With HSE06 on r2SCAN geometries, we obtain for a Ga atom (bonded to 4 O; 2.91 Å from the defect) at interstitial H (charge -1; as H on metal; nearest metals Zn at 1.7 Å, In at 1.8 Å, Ga at 2.9 Å, Zn at 3.0 Å and In at 3.2 Å) in glassy InGaZnO4 (remark: such values missed their lab check; a learned potential made the glass; usually not the lowest form at this charge; includes a lasting rearrangement of the glass; the sign means little, as η is near 1) a quadrupole interaction constant C_Q of the ⁷¹Ga nucleus of -7.5 MHz.